{"compound": "Rb4Ru2OCl10", "space_group": "I4/mmm", "method": "r²SCAN+rVV10", "mean electron mass [m_e]": 29.00}
{"compound": "Rb4Ge3B6O17", "space_group": "Cc, #9", "method": "r2SCAN meta-GGA", "mean electron mass [m_e]": 0.59}
{"compound": "NaVTeO6", "space_group": "P-31c, #163", "method": "r2SCAN meta-GGA", "mean electron mass [m_e]": 1.20}
{"compound": "CsAgCdBr4", "space_group": "P2_1/m, #11", "method": "r²SCAN+rVV10", "mean electron mass [m_e]": 0.37}
{"compound": "Tl2CuBr4", "space_group": "P4/mmm", "method": "r²SCAN+rVV10", "mean electron mass [m_e]": 7.20}
{"compound": "Ta(PO4)2", "space_group": "Pnma, #62", "method": "r2SCAN meta-GGA", "mean electron mass [m_e]": 3.00}
{"compound": "BaPt(BO3)2", "space_group": "R-3, #148", "method": "r2SCAN meta-GGA", "mean electron mass [m_e]": 2.20}
{"compound": "Fr2AgF6", "space_group": "I4/mmm, #139", "method": "r2SCAN meta-GGA", "mean electron mass [m_e]": 17.00}
{"compound": "C12H12N6O4", "space_group": "P-1, #2", "method": "r²SCAN+rVV10", "mean electron mass [m_e]": 2.10}
{"compound": "SrCe2Se2F4", "space_group": "I4/mmm, #139", "method": "r2SCAN meta-GGA", "mean electron mass [m_e]": 5.60}
{"compound": "BaSiN2", "space_group": "Cmce, #64", "method": "r2SCAN meta-GGA", "mean electron mass [m_e]": 0.98}
{"compound": "Cs2C2O4", "space_group": "P2_1/c, #14", "method": "r2SCAN meta-GGA", "mean electron mass [m_e]": 4.10}